DFT results

With r²SCAN, we obtain for the (11-20) face of RbLiSnCl6 [P312] (13.0 Å thick layer) an electron affinity of 4.9 eV. With vdW-DF, we obtain for the (110) face of antifluorite lithium sulfide [Fm-3m] (4.0 Å thick layer) an electron affinity of 1.5 eV. Calculations on the (001) face of BiAsS3 [Pnma] (19.5 Å thick layer) with PBEsol yield an electron affinity of 4.5 eV. Calculations on a 2D sheet of CdAt2 [R-3m] (4 monolayers) with MGGAC yield an electron affinity of 3.8 eV. With HISS, we obtain for the (110) face of Ga2GeTe [I-42d] (4.2 Å thick layer) an electron affinity of 3.7 eV. Calculations on the (11-20) face of InGa4As3Sb2 [R3m] (8.4 Å thick layer) with PBEsol yield an electron affinity of 4.0 eV. Calculations on the (010) face of SrO2 (strontium peroxide) [Immm] (10.9 Å thick layer) with HSE06 yield an electron affinity of 1.5 eV. Calculations on the (110) face of MgHfNi2Bi2 [I-42d] (4.4 Å thick layer) with optB88-vdW yield an electron affinity of 3.7 eV. With PBEsol, we obtain for the (001) face of Na3NbSe4 [I-43m] (14.7 Å thick layer) an electron affinity of 4.4 eV. With PBEsol, we obtain for the (11-20) surface of CdZn3Se2Te2 [P3m1] (6.3 Å film) an electron affinity of 3.6 eV. With PBEsol, we obtain for the (001) face of Cs2CaF4 [I4/mmm] (7.4 Å thick layer) an electron affinity of 0.7 eV. With r²SCAN, we obtain for the (001) surface of Pb2CdS3 [Immm] (6.1 Å film) an electron affinity of 4.3 eV.